DFT results

We ran WC on Ta3CoPd2Ge3 (space group Amm2) (remark: doubtful: it includes the strain energy of another functional's geometry) and found that its E_form is -0.39 eV atom⁻¹.

We ran r2SCAN on SrMnSO6 (space group P312) and found that its E_form is -1.94 eV atom⁻¹.

When ZnCu2Al2Te6 (space group P1) is calculated with HSE06 (remark: doubtful: it includes the strain energy of another functional's geometry), the E_form is -0.35 eV atom⁻¹.

We ran LAK on Ir2NiSn (space group P4/mmm) (remark: doubtful: it includes the strain energy of another functional's geometry) and found that its E_form is -0.01 eV atom⁻¹.

We ran r²SCAN+D3(BJ) on Ca2SnO4 (space group Fddd) and found that its E_form is -2.64 eV atom⁻¹.

When SrLaO4 (space group C2/m) (64% unlike-species pairs, C2/m ordering) is calculated with PBEsol, the E_form is -2.38 eV atom⁻¹.

We ran r2SCAN on ordered AlP0.25As0.75 (space group Amm2) and found that its E_form is -0.66 eV atom⁻¹.

When Ba5BiAsO2 (space group Cm) is calculated with rMS-RPBEl (remark: doubtful: it includes the strain energy of another functional's geometry), the E_form is -1.64 eV atom⁻¹.

When Mo2NbVSe8 (space group Pmm2) is calculated with rVV10, the E_form is -0.64 eV atom⁻¹.

When Cd3STe2 (space group Imm2) is calculated with PBEsol, the E_form is -0.44 eV atom⁻¹.

When RuGeO4 (space group Cmmm) is calculated with WC (remark: doubtful: it includes the strain energy of another functional's geometry), the E_form is -1.30 eV atom⁻¹.

When CdSn3S3Te (space group R3m) is calculated with N12, the E_form is -0.30 eV atom⁻¹.

When Pd9InSn2 (space group P4/mmm) is calculated with MS2 (remark: doubtful: it includes the strain energy of another functional's geometry), the E_form is -0.53 eV atom⁻¹.

When Ni2AuSn2 (space group P3m1) is calculated with r2SCAN, the E_form is -0.17 eV atom⁻¹.

When IrRu4Ni3 (space group P2/m) is calculated with MACE-MPA-0 (machine-learned potential), the E_form is 0.13 eV atom⁻¹.

When BaSrCdLaTe4 (space group Imma) (100% unlike-species pairs, Imma ordering) is calculated with HSE06 (remark: doubtful: it includes the strain energy of another functional's geometry), the E_form is -1.47 eV atom⁻¹.

We ran MS-PBEl on Fe6CoSi7 (space group P4/mmm) (remark: doubtful: it includes the strain energy of another functional's geometry) and found that its E_form is -0.45 eV atom⁻¹.

When ScNi4Cu (space group F-43m) is calculated with SevenNet-l3i5 (machine-learned potential), the E_form is -0.36 eV atom⁻¹.

When K2MgZrSe3S (space group P1) is calculated with PET-OMat-S (machine-learned potential), the E_form is -1.35 eV atom⁻¹.

We ran PBEsol on Nb3Mo2Al (space group P4/mmm) and found that its E_form is -0.16 eV atom⁻¹.

When BeCd5O6 (space group P3m1) is calculated with MS0 (remark: doubtful: it includes the strain energy of another functional's geometry), the E_form is -1.18 eV atom⁻¹.

We ran rev-vdW-DF2 on ordered Hf0.5Zr0.5Se3 (space group Pm) and found that its E_form is -1.06 eV atom⁻¹.

When Pd4S (space group P-421c) is calculated with r2SCAN, the E_form is -0.21 eV atom⁻¹. Experiment gives it a formation enthalpy of -16.5 kcal/mol (298 K).

When Li7Nb12O24 (space group P-1) is calculated with r2SCAN, the E_form is -2.60 eV atom⁻¹.

When Ca2WO4 (space group I4/mmm) is calculated with HSE06 (remark: doubtful: it includes the strain energy of another functional's geometry), the E_form is -2.44 eV atom⁻¹.

We ran r²SCAN+rVV10 on VInO3 (space group P63/mmc) (remark: doubtful: it includes the strain energy of another functional's geometry) and found that its E_form is -2.02 eV atom⁻¹.

We ran r²SCAN+rVV10 on FeCo4Pt (space group P6/mmm) and found that its E_form is -0.07 eV atom⁻¹.

We ran r2SCAN on NaTlHg2Sb2 (space group P-3m1) and found that its E_form is -0.16 eV atom⁻¹.

When SrMn2O8 (space group P-3m1) is calculated with PBEsol (remark: doubtful: it includes the strain energy of another functional's geometry), the E_form is -1.60 eV atom⁻¹.

When ZnAl2SnN4 (space group I-42m) is calculated with r2SCAN, the E_form is -0.82 eV atom⁻¹.

We ran LDA on Hf3Nb4N7 (space group C2/m) (remark: doubtful: it includes the strain energy of another functional's geometry) and found that its E_form is -1.73 eV atom⁻¹.

When Ru8Ga (space group I4/mmm) is calculated with AM05 (remark: doubtful: it includes the strain energy of another functional's geometry), the E_form is 0.03 eV atom⁻¹.